monoclinic Al$_{6}$Ga$_{5}$Ag (space group No. 12) | r2SCAN meta-GGA | computed bandgap 0.0 eV
CeCrZrO6 (space group P42nm) | r2SCAN+U | average QTAIM charge of Ce 2.43 e | average QTAIM charge of Cr 2.12 e | average QTAIM charge of Zr 2.67 e | average QTAIM charge of O -1.20 e
orthorhombic Zn$_{5}$Ba$_{2}$Ge$_{3}$ (space group No. 72) | r2SCAN meta-GGA | electric field gradient V$_{zz}$ at Ba 3.77 ×10²¹ V/m² | asymmetry parameter η of the Ba EFG tensor 0.04 | magnitude of e²qQ/h at the Ba site 21.5 MHz | position of the highest-frequency peak in the barium NQR spectrum 10.7 MHz
triclinic VZnP$_{2}$O$_{7}$ (space group No. 2) | r2SCAN+U shifted to the HSE06 gap | optical absorption edge at 1 μm⁻¹ (direct transitions only) 4.69 eV | computed absorption onset energy minus bandgap 1.51 eV | optical absorption edge at 10 μm⁻¹ (direct transitions only) 7.66 eV | direct contribution to the absorption coefficient at 589 nm 0.00 per μm | theoretical maximum power conversion efficiency of a 0.5 μm thick solar cell from direct absorption 0.3 %
Y2ScAu3 (space group P4/mmm) | r2SCAN meta-GGA | Sc–Au nearest-neighbor distance 2.94 angstrom | Y–Au nearest-neighbor distance 3.09 angstrom
cubic In$_{12}$RhSc$_{4}$ (space group No. 229) | r2SCAN meta-GGA | bare intraband plasma frequency ħω_p 3.40 eV | lowest volume plasmon energy E$_{p}$ 12.21 eV | LSPR quality factor −ε′/ε″ (λ = 633 nm) 0.10 | α$_{s}$ (opaque sample) 37 % | daylight transmittance of a 10 nm film 19 % | avg. Im ε$_{inter}$ for λ from 800 to 2500 nm 52
monoclinic Cr$_{2}$PO$_{4}$I (space group No. 14) | r2SCAN+U | electric field gradient V$_{zz}$ at P -2.49 ×10²¹ V/m² | asymmetry parameter η of the P EFG tensor 0.09 | electric field gradient V$_{zz}$ at I 15.7 ×10²¹ V/m² | asymmetry parameter η of the I EFG tensor 0.84 | magnitude of e²qQ/h at the I site 261 MHz | position of the highest-frequency peak in the iodine NQR spectrum 70.8 MHz
trigonal Fe$_{8}$WNb$_{3}$ (space group No. 156) | r2SCAN meta-GGA | bare plasma frequency ω$_{pl}$ 2.51 eV | root-mean-square Fermi velocity 2.04 ×10⁵ m/s | electrical resistivity times electron MFP 17.6 ×10⁻¹⁶ Ω m² | min. plasma freq. 2.17 eV | maximum plasma frequency 2.67 eV | resistivity scaling figure of merit ρλ for the best axis 15.7 ×10⁻¹⁶ Ω m²
monoclinic ZnSbF$_{5}$ (space group No. 14) | r2SCAN meta-GGA | electric field gradient V$_{zz}$ at Zn 4.44 ×10²¹ V/m² | asymmetry parameter η of the Zn EFG tensor 0.50 | magnitude of e²qQ/h at the Zn site 13.1 MHz | position of the highest-frequency peak in the zinc NQR spectrum 3.76 MHz | electric field gradient V$_{zz}$ at Sb -24.5 ×10²¹ V/m² | asymmetry parameter η of the Sb EFG tensor 0.04
monoclinic Tm$_{11}$Cs$_{3}$Te$_{18}$ (space group No. 12) | r2SCAN+rVV10 | energy separation ΔE to the next valence band 0.00 eV
Ca2MnTcN4 (space group Pmmn) | r2SCAN meta-GGA | average atomic basin volume of calcium from Bader analysis 12.6 Å^3 | average atomic basin volume of manganese from Bader analysis 12.2 Å^3 | average atomic basin volume of technetium from Bader analysis 13.4 Å^3 | average atomic basin volume of nitrogen from Bader analysis 15.3 Å^3
monoclinic Sn$_{4}$SbTeSe$_{2}$ (space group No. 10) | r2SCAN+rVV10 | C$_{44}$ 36.7 GPa | C$_{55}$ 34.1 GPa | C$_{66}$ 26.2 GPa | C$_{15}$ -15.0 GPa | C$_{25}$ 13.6 GPa | C$_{35}$ -0.8 GPa